DFT results

Task: estimate the DFT (r2SCAN) result for NbMoZn4 in #216.
Answer: ε_2 at 3 eV excluding the intraband (Drude) term 19 and ε_2 at 5 eV excluding the intraband (Drude) term 6.8

Q: What does DFT (r2SCAN) give for NiRu2Ga3 in #123?
A: The ε_2 at 0.5 eV excluding the intraband (Drude) term is 60, the ε_2 at 0.75 eV excluding the intraband (Drude) term is 46, the ε_2 at 1 eV excluding the intraband (Drude) term is 17, the ε_2 at 1.25 eV excluding the intraband (Drude) term is 12, the ε_2 at 1.5 eV excluding the intraband (Drude) term is 10 and the ε_2 at 2 eV excluding the intraband (Drude) term is 14.

Task: estimate the DFT (r2SCAN) result for MoCrMnGa in #216.
Answer: ε_2 at 3 eV excluding the intraband (Drude) term 23 and ε_2 at 5 eV excluding the intraband (Drude) term 10

Task: estimate the DFT (r2SCAN) result for Pd4Cu2Zn3 in #164.
Answer: ε_2 at 0.5 eV excluding the intraband (Drude) term 56, ε_2 at 0.75 eV excluding the intraband (Drude) term 27, ε_2 at 1 eV excluding the intraband (Drude) term 25, ε_2 at 1.25 eV excluding the intraband (Drude) term 29, ε_2 at 1.5 eV excluding the intraband (Drude) term 24 and ε_2 at 2 eV excluding the intraband (Drude) term 14

Q: What does r²SCAN+rVV10 give for BiSn5Te4 in #139?
A: The ε_2 at 3 eV excluding the intraband (Drude) term is 11 and the ε_2 at 5 eV excluding the intraband (Drude) term is 1.9.

Q: What does DFT (r2SCAN) give for Hf4N in #221?
A: The ε_2 at 3 eV excluding the intraband (Drude) term is 14 and the ε_2 at 5 eV excluding the intraband (Drude) term is 7.3.

Q: What does DFT (r2SCAN) give for Zr2Nb2Rh in #139?
A: The ε_2 at 3 eV excluding the intraband (Drude) term is 17 and the ε_2 at 5 eV excluding the intraband (Drude) term is 13.

Q: What does DFT (r2SCAN) give for TaMnRu2 in Fm-3m?
A: The ε_2 at 3 eV excluding the intraband (Drude) term is 27 and the ε_2 at 5 eV excluding the intraband (Drude) term is 14.

Task: estimate the DFT (r2SCAN) result for NdScGe in #139.
Answer: ε_2 at 3 eV excluding the intraband (Drude) term 11 and ε_2 at 5 eV excluding the intraband (Drude) term 10

Task: estimate the DFT (r2SCAN) result for ScFe2Al10 in #63.
Answer: ε_2 at 3 eV excluding the intraband (Drude) term 23 and ε_2 at 5 eV excluding the intraband (Drude) term 11

Task: estimate the DFT (r2SCAN) result for SrCa2Ag4 in Immm.
Answer: ε_2 at 3 eV excluding the intraband (Drude) term 3.2 and ε_2 at 5 eV excluding the intraband (Drude) term 3.3

Q: What does DFT (r2SCAN) give for Cs3Ca4F12 in #229?
A: The ε_2 at 0.5 eV excluding the intraband (Drude) term is 0.81, the ε_2 at 0.75 eV excluding the intraband (Drude) term is 0.46, the ε_2 at 1 eV excluding the intraband (Drude) term is 0.15, the ε_2 at 1.25 eV excluding the intraband (Drude) term is 0.06, the ε_2 at 1.5 eV excluding the intraband (Drude) term is 0.02 and the ε_2 at 2 eV excluding the intraband (Drude) term is 0.00.

Task: estimate the DFT (r2SCAN) result for Rh3Sb in #221.
Answer: ε_2 at 3 eV excluding the intraband (Drude) term 19 and ε_2 at 5 eV excluding the intraband (Drude) term 9.7

Task: estimate the DFT (r2SCAN) result for Ag5Au4Sn in C2/m.
Answer: ε_2 at 0.5 eV excluding the intraband (Drude) term 98, ε_2 at 0.75 eV excluding the intraband (Drude) term 51, ε_2 at 1 eV excluding the intraband (Drude) term 33, ε_2 at 1.25 eV excluding the intraband (Drude) term 22, ε_2 at 1.5 eV excluding the intraband (Drude) term 12 and ε_2 at 2 eV excluding the intraband (Drude) term 8.6

Task: estimate the DFT (r2SCAN) result for Ba2Pd3ZnGa4 in P-4m2.
Answer: ε_2 at 0.5 eV excluding the intraband (Drude) term 83, ε_2 at 0.75 eV excluding the intraband (Drude) term 48, ε_2 at 1 eV excluding the intraband (Drude) term 34, ε_2 at 1.25 eV excluding the intraband (Drude) term 26, ε_2 at 1.5 eV excluding the intraband (Drude) term 23 and ε_2 at 2 eV excluding the intraband (Drude) term 16

Q: What does DFT (r2SCAN) give for BaY2Ga6 in P6/mmm?
A: The ε_2 at 3 eV excluding the intraband (Drude) term is 17 and the ε_2 at 5 eV excluding the intraband (Drude) term is 8.2.

Q: What does DFT (r2SCAN) give for Mg3Pd3Sn in #65?
A: The ε_2 at 3 eV excluding the intraband (Drude) term is 7.9 and the ε_2 at 5 eV excluding the intraband (Drude) term is 5.2.

Task: estimate the r²SCAN+rVV10 result for La3SeS2 in #71.
Answer: ε_2 at 3 eV excluding the intraband (Drude) term 2.1 and ε_2 at 5 eV excluding the intraband (Drude) term 5.1

Task: estimate the DFT (r2SCAN) result for Y2Al3Sn in #25.
Answer: ε_2 at 0.5 eV excluding the intraband (Drude) term 21, ε_2 at 0.75 eV excluding the intraband (Drude) term 11, ε_2 at 1 eV excluding the intraband (Drude) term 12, ε_2 at 1.25 eV excluding the intraband (Drude) term 18, ε_2 at 1.5 eV excluding the intraband (Drude) term 25 and ε_2 at 2 eV excluding the intraband (Drude) term 25

Q: What does DFT (r2SCAN) give for LaRhCuGaSn in P4/nmm?
A: The ε_2 at 3 eV excluding the intraband (Drude) term is 8.2 and the ε_2 at 5 eV excluding the intraband (Drude) term is 7.3.

Task: estimate the DFT (r2SCAN) result for Ta3CuAl2C in #227.
Answer: ε_2 at 0.5 eV excluding the intraband (Drude) term 57, ε_2 at 0.75 eV excluding the intraband (Drude) term 40, ε_2 at 1 eV excluding the intraband (Drude) term 41, ε_2 at 1.25 eV excluding the intraband (Drude) term 37, ε_2 at 1.5 eV excluding the intraband (Drude) term 33 and ε_2 at 2 eV excluding the intraband (Drude) term 16

Task: estimate the DFT (r2SCAN) result for CaRh2GeSi in #107.
Answer: ε_2 at 3 eV excluding the intraband (Drude) term 11 and ε_2 at 5 eV excluding the intraband (Drude) term 5.5

Task: estimate the r²SCAN+rVV10 result for Ba4AgZn in P4/mmm.
Answer: ε_2 at 0.5 eV excluding the intraband (Drude) term 30, ε_2 at 0.75 eV excluding the intraband (Drude) term 27, ε_2 at 1 eV excluding the intraband (Drude) term 26, ε_2 at 1.25 eV excluding the intraband (Drude) term 23, ε_2 at 1.5 eV excluding the intraband (Drude) term 16 and ε_2 at 2 eV excluding the intraband (Drude) term 8.2

Task: estimate the DFT (r2SCAN) result for Ca2AuGa in Amm2.
Answer: ε_2 at 0.5 eV excluding the intraband (Drude) term 37, ε_2 at 0.75 eV excluding the intraband (Drude) term 38, ε_2 at 1 eV excluding the intraband (Drude) term 24, ε_2 at 1.25 eV excluding the intraband (Drude) term 17, ε_2 at 1.5 eV excluding the intraband (Drude) term 12 and ε_2 at 2 eV excluding the intraband (Drude) term 9.0

Task: estimate the DFT (r2SCAN) result for CaMnFeP2 in #119.
Answer: ε_2 at 3 eV excluding the intraband (Drude) term 10 and ε_2 at 5 eV excluding the intraband (Drude) term 8.6

Task: estimate the DFT (r2SCAN) result for MgRhZn2 in #123.
Answer: ε_2 at 0.5 eV excluding the intraband (Drude) term 47, ε_2 at 0.75 eV excluding the intraband (Drude) term 30, ε_2 at 1 eV excluding the intraband (Drude) term 22, ε_2 at 1.25 eV excluding the intraband (Drude) term 14, ε_2 at 1.5 eV excluding the intraband (Drude) term 8.4 and ε_2 at 2 eV excluding the intraband (Drude) term 6.3

Q: What does DFT (r2SCAN) give for YInSn in Cmcm?
A: The ε_2 at 3 eV excluding the intraband (Drude) term is 14 and the ε_2 at 5 eV excluding the intraband (Drude) term is 6.7.

Q: What does r²SCAN+rVV10 give for La4AsPTe2 in #10?
A: The ε_2 at 3 eV excluding the intraband (Drude) term is 5.6 and the ε_2 at 5 eV excluding the intraband (Drude) term is 8.7.

Q: What does DFT (r2SCAN) give for LaIr3Si2 in #191?
A: The ε_2 at 0.5 eV excluding the intraband (Drude) term is 51, the ε_2 at 0.75 eV excluding the intraband (Drude) term is 17, the ε_2 at 1 eV excluding the intraband (Drude) term is 13, the ε_2 at 1.25 eV excluding the intraband (Drude) term is 12, the ε_2 at 1.5 eV excluding the intraband (Drude) term is 12 and the ε_2 at 2 eV excluding the intraband (Drude) term is 17.

Q: What does DFT (r2SCAN) give for WFeRhIr in #119?
A: The ε_2 at 0.5 eV excluding the intraband (Drude) term is 46, the ε_2 at 0.75 eV excluding the intraband (Drude) term is 24, the ε_2 at 1 eV excluding the intraband (Drude) term is 25, the ε_2 at 1.25 eV excluding the intraband (Drude) term is 29, the ε_2 at 1.5 eV excluding the intraband (Drude) term is 29 and the ε_2 at 2 eV excluding the intraband (Drude) term is 34.

Q: What does r²SCAN+rVV10 give for CsYbSe2 in P63/mmc?
A: The ε_2 at 0.5 eV excluding the intraband (Drude) term is 2.2, the ε_2 at 0.75 eV excluding the intraband (Drude) term is 4.7, the ε_2 at 1 eV excluding the intraband (Drude) term is 2.0, the ε_2 at 1.25 eV excluding the intraband (Drude) term is 0.85, the ε_2 at 1.5 eV excluding the intraband (Drude) term is 2.5 and the ε_2 at 2 eV excluding the intraband (Drude) term is 0.51.

Q: What does DFT (r2SCAN) give for ScZrPd2 in #225?
A: The ε_2 at 0.5 eV excluding the intraband (Drude) term is 51, the ε_2 at 0.75 eV excluding the intraband (Drude) term is 18, the ε_2 at 1 eV excluding the intraband (Drude) term is 13, the ε_2 at 1.25 eV excluding the intraband (Drude) term is 16, the ε_2 at 1.5 eV excluding the intraband (Drude) term is 16 and the ε_2 at 2 eV excluding the intraband (Drude) term is 8.0.